First-principles data

DFT-r2SCAN run on K₂CaZnSTe₂ (Cm, #8) finished: mean first-shell distance ⟨R⟩ for the Ca site = 2.613 Å
DFT-r2SCAN run on Ca₉Te₂Se (C2/m, #12) finished: mean first-shell distance ⟨R⟩ for the Ca site = 3.765 Å